At the r2SCAN level, an O atom (bonded to 3 In and 1 Zn; 2.65 Å from the defect) at an O vacancy holding two H (charge +2; as one H on metal and a hydroxyl; the missing O was bonded to 2 In and 1 Zn; nearest metals Zn at 1.9 Å, In at 2.3 Å, In at 2.5 Å, Zn at 2.7 Å and In at 3.4 Å) in In-Zn-O in the amorphous phase (In:Zn at. ratio 5:1) (remark: not checked against measurements; a learned potential made the glass; without the cell's charged background, about 0.2 eV higher per unit of positive charge; with the core hole its sign may differ) shows an initial-state O 1s core-level shift (CLS) from the mean O binding energy in the defect-free film of 0.09 eV and an initial-state O 1s core-level shift (CLS) from the same atom's binding energy in the pristine structure of 0.06 eV.
At the r2SCAN level, interstitial Cl in PtAl2 (Fm-3m) (Cl takes a site of Pt and pushes that atom out, under 1 bar of Cl2, if no compound forms) (remark: not checked against measurements; the lowest interstitial has a host atom off its site, which may take a high barrier to reach; in the undisturbed crystal it would dissolve less, bind to vacancies much more strongly and perhaps move faster) shows a log10 of the equilibrium concentration of dissolved Cl in atoms per host atom at 100 °C of -9.1, a log10 of the equilibrium concentration of dissolved Cl in atoms per host atom at 400 °C of -6.6 and a log10 of the equilibrium concentration of dissolved Cl in atoms per host atom at 800 °C of -5.3.
According to r2SCAN+rVV10//rev-vdW-DF2, CH3CH(CH3)NCHCH3 adsorbed on Co/Si-terminated CoSi2(110) (remark: the same calculation in rev-vdW-DF2 missed its lab check) has an energy of adsorption (negative = exothermic) of -1.88 eV and an E_form (ref. CH4(g), NH3(g), H2(g)) of 3.24 eV.
According to HSE06, a Li–Sc defect pair (Li_Al–Sc_Al) in w-AlN (charge +1, spin 3/2, about Cs symmetry, nucleus: N with 2 Al at 1.86 Å, 1 Li at 1.99 Å and 1 Sc at 2.03 Å, 3.28 Å from the atom with the most spin) has a nitrogen-14 hyperfine interaction tensor eigenvalue closest to zero of 3.01 MHz, an intermediate-magnitude principal value of the ¹⁴N hyperfine tensor of 3.75 MHz, a ¹⁴N HFC tensor principal value of greatest magnitude of 12.5 MHz and a core-polarization contribution to the ¹⁴N isotropic hyperfine coupling constant of -4.36 MHz.
According to r2SCAN, the Mo_Cu–Ti_Cu defect pair in Cu (Fm-3m) (3.60 Å pair in a 108-site cell, parent sites 3.57 Å apart, 4 host atoms common to both first shells) has a local magnetic moment on Mo of 0.01 μ_B and a local magnetic moment on Ti of 0.00 μ_B.
According to TASK, interstitial H near the interface of Hf0.5Zr0.5O2/SiO2 on Si(001) (0.6 Å into the amorphous SiO2 from interface 2, the first interface of SiO2 with Hf0.5Zr0.5O2, bonded to 1 O at charge +1, bonded to 1 Hf at charge -1) (remark: one site in one model; shallow levels aren't counted; its depth differs with its charge) has a thermodynamically stable charge state with the Fermi level at the Si valence band maximum of 1 e and a stable charge q with the Fermi energy at the bottom of the Si conduction band of -1 e.
According to PBEsol on r2SCAN geometries, dissolved Ni in Nb4N3 (I4/mmm) (rich limits set by the pure elements or spontaneous vacancies, ignoring other compounds) (remark: the same calculation in r2SCAN missed its lab check; this route is in doubt) has an activation energy for Nb-vacancy-mediated diffusion at equilibrium under Nb-rich conditions, referenced to the most stable site of 5.95 eV and an activation energy for Nb-vacancy-mediated diffusion at equilibrium under N-rich conditions, referenced to the most stable site of 3.20 eV.
According to transition-state theory with Eckart tunneling on ωB97M-V//ωB97X-D3(BJ), SiBr4 + TiCl4 → SiBr3Cl + TiBrCl3 (gas-phase ligand exchange) (remark: not checked against measurements) has a decadic logarithm of the reaction rate constant in cm³ per molecule per second at 100 °C in the high-pressure limit of -32.2, a decadic logarithm of the reaction rate constant in cm³ per molecule per second at 200 °C in the high-pressure limit of -28.5, a decadic logarithm of the reaction rate constant in cm³ per molecule per second at 300 °C in the high-pressure limit of -26.1 and a decadic logarithm of the reaction rate constant in cm³ per molecule per second at 400 °C in the high-pressure limit of -24.4.
At the PBE0-D3(BJ)//ωB97X-D3(BJ) level, the pre-reactive complex for the oxidative addition reaction W(CO)5 + H2S → WH(SH)(CO)5 in the gas phase (singlet state) (remark: not checked against measurements) shows an enthalpy minus the summed enthalpies of the isolated reactants, all at 298 K of -114.8 kJ mol⁻¹.
At the r2SCAN level, the 12 O atoms (those within 4 Å of the defect) at an O vacancy holding one H (charge +1; as H on metal; the missing O was bonded to 3 In and 1 Ga; nearest metals In at 2.3 Å, In at 2.4 Å, Ga at 2.4 Å, In at 2.5 Å and Ga at 2.8 Å) in a-InGaZnO (In:Ga:Zn = 2:3:1) (remark: not checked against measurements; a learned potential made the glass; without the cell's charged background, about 0.2 eV higher per unit of positive charge) shows an average O 1s XPS binding-energy shift (initial-state approximation, referenced to the same atoms without the defect) of 0.12 eV.
At the r2SCAN+rVV10 level, an isolated slab with 6 metal-atom layers built from bulk P21/c Hf0.5Zr0.5O2 in the (010) orientation (1 × (2 N replacing 3 O) per 27 Å² on each of the two faces, Hf planes alternating with Zr planes) (remark: the same calculation in HSE06 missed its lab check; the k-mesh can miss a band edge) shows a depth of the bulk valence band maximum below the higher of the two surface vacuum levels of 6.23 eV.
At the spin-polarized r2SCAN+rVV10 on geometries relaxed without spin level, a ferroelectric Pca2_1 ZrO2(001) film sandwiched between Ti-terminated TiN(111) electrodes under short-circuit conditions (8 cation planes thick, rock-salt TiN strained to fit the film, abrupt single-domain model, polarization counted from cubic fluorite, with 1/2 O added and 1/2 H added for each outermost cation at its top interface) (remark: not checked against measurements) shows an energy asymmetry between the polar states, E(P_up) − E(P_down) of -0.30 J m-2.
At the r2SCAN+rVV10 level, Zn on In's site beside a vacancy of Se in free-standing monolayer InSe (remark: a lower bound, as the guest's own compounds aren't counted; not checked against measurements) shows a zero-charge defect formation energy, indium-rich growth conditions, bulk hcp Zn as reference phase of 1.75 eV and a zero-charge defect formation energy, selenium-rich growth conditions, bulk hcp Zn as reference phase of 1.75 eV.
According to r2SCAN+rVV10, the reaction Si-CH3 + CH3OH → Si-OCH3 + CH4 of one molecule with one Si-CH3 bond in amorphous organosilicate dielectric (SiCOH) containing one -CH3 group per silicon atom (simulated as Si22C22O33H66) (one bond chosen as representative, 1.84 Å long, coordination 3 O + 1 C at the attacked Si and 3 H + 1 Si at the leaving C, angles to the bond at that C 110°, 111°, 113°) (remark: the glass is a bond-switching model) has a zero-point energy correction to the pre-reaction complex energy (relative to the free gas and the empty glass) of 0.07 eV, a transition-state ΔZPE with respect to the free molecule and the bare glass of -0.05 eV and a vibrational zero-point term in the reaction energy (starting from the free molecule and the gas-free glass, ending with the by-product as free gas) of -0.01 eV.
According to r2SCAN, Cr at the Cu/TaN coincidence phase boundary, (111) plane of Cu against the N-terminated (0001) plane of WC-type TaN (solute substitution for Cu at a distance of 0.3 Å from the interface plane, one solute per 0.66 nm², 4:3 surface-cell coincidence, 30° rotation, strain on TaN -0.6% and -0.6%) (remark: not checked against measurements; an idealized interface, with no sites tried inside the TaN; the two sides sheared, so it depends on the coverage) has a solute binding energy relative to a substitutional site in bulk Cu, negative if bound of -1.31 eV.
According to r2SCAN, an O vacancy with added S near the interface of amorphous HfO2 on amorphous InGaZnO4 (5.7 Å into the amorphous HfO2 from interface 1) (remark: one site in one model; one charge is only metastable; the defect moves or rebonds away from this site; includes a wider rearrangement of the stack; the same calculation in HSE06 missed its lab check) has an E(+1/0) − E_V, with E_V of amorphous InGaZnO4 of 1.57 eV.
According to optB86b-vdW on r2SCAN geometries, Ta-site Ag in tantalum nitride Ta5N6 (P63/mcm) (lowest-energy inequivalent site) (remark: not checked against measurements) has an Ag impurity formation energy, referenced to bulk Ag and bulk Ta of 3.95 eV.
At the PBEsol on HSE06 geometries level, O-site Br in bixbyite In2O3 (Ia-3) (charge +2, spin 1/2, about C1 symmetry, nucleus: In with 6 O at 2.08 to 2.30 Å, 2.3 Å from the atom with the most spin) shows a quadrupolar coupling constant C_Q of ¹¹⁵In of 147 MHz and a ∫(ρ↑ − ρ↓) dV over the atom's Voronoi cell of 0.004 electrons.
According to DD-r2SCAN, an As–C defect pair (As_Si–C_O) in α-quartz SiO2 (spin magnetic moments of 0 and 1 μB in charge states +1 and 0, respectively) (remark: it has rearranged away from the named sites; the same atoms are lower as another defect; such values missed their lab check) has a reorganisation energy λ for q = +1, starting at the q = 0 equilibrium geometry of 1.52 eV, a dimensionless Huang–Rhys coupling constant S for the defect relaxing in charge state +1 from its charge 0 geometry of 35, an energy of the effective phonon mode at charge +1, 1D configuration coordinate for the +1/0 transition of 36 meV, a reorganisation energy λ for q = 0, starting at the q = +1 equilibrium geometry of 1.55 eV, a dimensionless Huang–Rhys coupling constant S for the defect relaxing in charge state 0 from its charge +1 geometry of 33 and an energy of the effective phonon mode at charge 0, 1D configuration coordinate for the +1/0 transition of 40 meV.
According to LAK on r2SCAN geometries, an H atom (of a hydroxyl; nearest O at 0.974 and 2.11 Å; its O has Ga at 2.02 Å (which has 5 O), Zn at 2.04 Å (3 O), In at 2.29 Å (6 O)) at interstitial H (charge -1; as a hydroxyl; nearest metals Zn at 2.3 Å, Ga at 2.3 Å, In at 2.5 Å, Ga at 2.8 Å and Ga at 3.0 Å) in amorphous In-Ga-Zn oxide (In:Ga:Zn = 1:4:1) (remark: such values missed their lab check, which had only other elements; a learned potential made the glass; metals trap two of the electrons, and in HSE06 such forms are almost never as stable as charge +1) has a ²H C_Q of 0.273 MHz and an EFG asymmetry parameter η of 0.03.
According to PBEsol, the band of the free S-H stretch of hydrogen-bonded SH2 bonded to Zn (mixed with the S-H stretch of SH bonded to Zn; one mode per cell) on zinc-blende ZnS(110), with one H2S for each top Zn, a third of them split into SH and H (1.2 nm² cell) (remark: not checked against measurements) has an out-of-plane IR intensity per cell of 0.0 km/mol.
According to ωB97X-D3(BJ), HfI4 + In(CH3)3 → Hf(CH3)I3 + In(CH3)2I (gas-phase ligand exchange) has a d(Hf–C) of the new bond in the first product of 2.16 Å, a Hf-C Mayer BO (bond formed, product 1) of 1.14, a Hirshfeld stockholder charge on the first product's hafnium atom of 0.49 e, a r(In–I) for the bond formed in the second product of 2.66 Å, a BO_Mayer(In–I) of the new bond in product 2 of 0.98 and an In Hirshfeld charge (product 2) of 0.56 e.
At the ωB97M-V/SMD//B3LYP-D4 with no outer waters level, the aqueous conversion of [Zr(OH)4(H2O)2] and C4H7NO4 into [Zr(C4H5NO4)(OH)2(H2O)2] with elimination of 2 H2O (ligand, in any protonation state: L-aspartate) (remark: not checked against measurements, and ωB97M-V/SMD's mean absolute error on binding constants is 9.3 log units) shows a decadic logarithm of K_eq at 25 °C of 9.2 and a Δ_rG° at 25 °C of -52.4 kJ mol⁻¹.
At the HSE06 level, interstitial H near the a-La2O3/a-SiO2 interface (4.0 Å from interface 1 in a-La2O3, coordinated by 1 La and 1 O in the +1 charge state and by 3 La in the -1 charge state) (remark: one site in one model; includes a wider rearrangement of the stack; this method missed its lab check; includes rebonding) shows a mass-weighted atomic displacement on charge capture or emission, ΔQ (+1/-1) of 14.9 amu^½ Å.